transition-state theory on optB88-vdW//r2SCAN+rVV10 predicts that the reaction Ru(EtCp)(dmpd) → Ru(dmpd)* + EtCp* (Ru(EtCp)(dmpd) = (2,4-dimethylpentadienyl)(ethylcyclopentadienyl)ruthenium) at a full inhibitor layer of 3-hexyne (bound by hexyne → C6H9* + ½ H2; 2.7 per nm²) on bare Cu(111) (1.48 nm² cell, gas at 10 Pa) (remark: not checked against measurements; a surface atom is drawn up, over an unknown barrier; from a constrained structure, not a true saddle; the final products' energy is unknown; with estimated vibrations) has a log10 of the net rate per site in s⁻¹ at 150 °C, ignoring competing reactions of -28.8, a log10 of the net rate per site in s⁻¹ at 250 °C, ignoring competing reactions of -23.6 and a log10 of the net rate per site in s⁻¹ at 350 °C, ignoring competing reactions of -20.0.
transition-state theory on r2SCAN+rVV10 gives the reaction O-H* + Mn(iPr-amd)2 → O-Mn(iPr-amd)* + HiPr-amd (Mn(iPr-amd)2 = bis(N,N'-diisopropylacetamidinato)manganese) at a full inhibitor layer of (dimethylamino)trimethylsilane (bound by SiMe3(NMe2) + H* → SiC3H9* + C2H7N; 2.8 per nm²), less one molecule per cell, on a-SiO2 with a surface OH coverage of 4.1 per nm² (1.45 nm² supercell, gas pressure 10 Pa) (remark: not checked against measurements; crowded by its periodic images; one patch of a glass that a learned potential made; the slab has a lower form; with estimated vibrations) a log10 of the net rate per site in s⁻¹ at 150 °C, ignoring competing reactions of -2.5, a log10 of the net rate per site in s⁻¹ at 250 °C, ignoring competing reactions of -3.2 and a log10 of the net rate per site in s⁻¹ at 350 °C, ignoring competing reactions of -3.6.
transition-state theory on rev-vdW-DF2//r2SCAN+rVV10 predicts that the reaction [C6H5N]H* + Mo(NMe2)4 → [C6H5N]Mo(NMe2)3* + HNMe2 (Mo(NMe2)4 = tetrakis(dimethylamido)molybdenum) at a full inhibitor layer of aniline (bound by aniline → C6H6N* + ½ H2; 2.7 per nm²), less one molecule per cell, on bare W(110) surface (1.48 nm² supercell, gas pressure 10 Pa) (remark: not checked against measurements; its electronic state is in doubt; with estimated vibrations) has a log10 of the net rate per site in s⁻¹ at 150 °C, ignoring competing reactions of -9.1, a log10 of the net rate per site in s⁻¹ at 250 °C, ignoring competing reactions of -8.5 and a log10 of the net rate per site in s⁻¹ at 350 °C, ignoring competing reactions of -8.1.
transition-state theory on r2SCAN+rVV10 predicts that the reaction [C2H6N]* + MoCl5 → Cl* + [C2H6N]MoCl4 at a full inhibitor layer of (dimethylamino)trimethylsilane (bound by SiMe3(NMe2) + F* → C2H6N* + SiC3H9F; 2.5 per nm²) on a-HfO2 (F coverage: 6.7 nm⁻²) (1.19 nm² supercell, gas pressure 10 Pa) (remark: not checked against measurements; an unconfirmed saddle; in the adsorbed product the ligand only bridges to the surface; one patch of a glass that a learned potential made; other bonds change too; the slab has a lower form; with estimated vibrations) has a log10 of the net rate per site in s⁻¹ at 250 °C, ignoring competing reactions of 2.6, a log10 of the net rate per site in s⁻¹ at 400 °C, ignoring competing reactions of 1.7 and a log10 of the net rate per site in s⁻¹ at 550 °C, ignoring competing reactions of 1.1.